TaNiB(100) in Cmcm (top layer TaNiB, then TaNiB) was studied in r2SCAN meta-GGA, where its half the trace of the surface stress tensor (tensile positive) equals 1.7 N/m. Within r2SCAN meta-GGA, Pd5B2(001) in C2/c (top layer B (out of PdB), then Pd (out of PdB) and Pd) is found to have a half the trace of the surface stress tensor (tensile positive) of 2.4 N/m. Within r2SCAN+rVV10, LaSn3S6(100) in P21/m (top layer Sn, then S) is found to have a half the trace of the surface stress tensor (tensile positive) of 0.7 N/m. monoclinic barium bismuth oxide(20-1) in C2/m (top layer half a layer of Bi, then 2 O) was studied in r2SCAN meta-GGA, where its half the trace of the surface stress tensor (tensile positive) equals 0.9 N/m. Pd2In3(0001) in P-3m1 (top layer In, then Pd) was studied in r2SCAN meta-GGA, where its half the trace of the surface stress tensor (tensile positive) equals 1.4 N/m. SrMg2Pd(010) in Cmcm (top layer Sr, then 2 Mg) was studied in r2SCAN meta-GGA, where its half the trace of the surface stress tensor (tensile positive) equals 0.5 N/m. The (100) surface of Pb2PdBr6 in P21/c (ending in Br over Pb) was studied in r2SCAN+rVV10, where its half the trace of the surface stress tensor (tensile positive) equals 0.5 N/m. MnAl3(112) in I4/mmm (top layer MnAl3, then MnAl3) was studied in r2SCAN meta-GGA, where its half the trace of the surface stress tensor (tensile positive) equals 3.0 N/m. Within r2SCAN meta-GGA, β-moly disilicide(0001) in P6222 (top layer MoSi2, then MoSi2) is found to have a half the trace of the surface stress tensor (tensile positive) of 2.0 N/m. Within r2SCAN meta-GGA, LaRhGe3(100) in I4mm (top layer LaRhGe3, then LaRhGe3) is found to have a half the trace of the surface stress tensor (tensile positive) of 2.2 N/m. TlFe2S3(10-1) in P21/m (top layer Tl, then S) was studied in r2SCAN meta-GGA, where its half the trace of the surface stress tensor (tensile positive) equals -0.1 N/m. Within r2SCAN+rVV10, cesium hydrogen sulfide(211) in I4/m (top layer H, then Cs2S2) is found to have a half the trace of the surface stress tensor (tensile positive) of 0.2 N/m.